HSE run on polar orthorhombic (Pca21) ZrO2 with Gd on 18.8% of the cation sites and compensating vacancies on 4.69% of the O sites, stress-free, one quasi-random Zr26Gd6O61 cell, single domain, axis 1 the long one and 3 along the polarization as counted from fluorite (remark: not checked against measurements; the polar phase is strongly distorted; a more distorted form of the stress-free polar phase is lower; linear only in small strains; functionals disagree widely) finished: piezoelectric tensor component e33 = -0.17 C m⁻²
transition-state theory on PBE0-D3(BJ) run on gas-phase reaction Pb(NEtMe)2 → Pb(NHMe)(NEtMe) + C2H4 (remark: not checked against measurements) finished: log10 k_uni (s⁻¹) in the high-pressure limit at 200 °C = -13.3, log10 k_uni (s⁻¹) in the high-pressure limit at 300 °C = -8.6, log10 k_uni (s⁻¹) in the high-pressure limit at 400 °C = -5.3
GGA-PBEsol run on fcc Ni, Cu_{Ni}–Va_{Ni} complex, in the lowest-lying minimum on its diffusion path (remark: a rival form or path lies close; the same calculation in RPBE missed its lab check) finished: relaxation volume ΔV_rel = -2.9 Å^3
DD-PBE0 on HSE06 geometries run on InGaZnO₄ in P2/m, no. 10, Sn_{In}–Va_{Ga} complex, Ga and Zn ordered in rows, charge -1, spin 1/2, on the In site with 6 O at a mean 2.19 Å, about C1 symmetry, nucleus: In with 6 O at 2.13 to 2.31 Å, 4.82 Å from the atom with the most spin (remark: the isotropic part lacks core polarization) finished: Fermi contact hyperfine parameter a of ¹¹⁵In = -3.89 MHz, anisotropic ¹¹⁵In hyperfine interaction constant b (A∥ = a + 2b) = 0.17 MHz
transition-state theory with Eckart tunneling on PBE0-D3(BJ)//ωB97X-D3(BJ) run on the gas-phase ligand exchange Si(OCH3)4 + SiH2Cl2 → SiCl(OCH3)3 + SiH2ClOCH3 (remark: not checked against measurements; part of the path wasn't followed, so the barrier may be higher) finished: log10 of the high-pressure-limit rate constant (cm³ molecule⁻¹ s⁻¹) at 100 °C = -28.9, log10 of the high-pressure-limit rate constant (cm³ molecule⁻¹ s⁻¹) at 200 °C = -26.1, log10 of the high-pressure-limit rate constant (cm³ molecule⁻¹ s⁻¹) at 300 °C = -24.2, log10 of the high-pressure-limit rate constant (cm³ molecule⁻¹ s⁻¹) at 400 °C = -22.9
harmonic transition-state theory on rev-vdW-DF2 run on reaction SiH3N(CH3)2* → N(CH3)2* + SiH3* on Si-terminated tetragonal MoSi2(112) precovered with 12.1 O per nm², slab cell with a surface area of 1.24 nm² (remark: this method missed its lab check on clean surfaces' barriers; the layer has a lower arrangement that the search missed; the surface itself rearranges; may include a further rebuilding of the surface; any barrier to entering the layer is left out; may be too fast, as any rise to the separated fragments isn't counted) finished: decadic logarithm of the reactive sticking coefficient at 300 °C in the absence of blocking by the layer = -5.4
B2GP-PLYP-D3(BJ)//ωB97X-D3(BJ) run on gas-phase dissociative electron attachment e⁻ + Hacnac → CH3C(O)CHC(CH3)NH⁻ + CH3, parent molecule: 4-methylamino-3-penten-2-one (remark: not checked against measurements) finished: thermochemical reaction threshold ΔE(0 K) = 0.95 eV
RPBE-D3//r2SCAN+rVV10 run on clean monoclinic HfO₂(1̄11) substrate after SF₆ adsorption, non-dissociative adsorption, θ = 0.76 nm⁻² (remark: not checked against measurements) finished: adsorption energy, defined as E(adsorbate/surface) − E(surface) − E(free adsorbate) = -0.21 eV